First-principles data

[HSE06] an O vacancy near the interface of SiO2 on Si0.75Ge0.25(110) strained to Si, 3.5 Å into the amorphous SiO2 from interface 1, at a site bonded to 2 Si (remark: one site in one model; shallow levels aren't counted): charge state stable throughout the band gap of Si0.75Ge0.25 = 0.00 e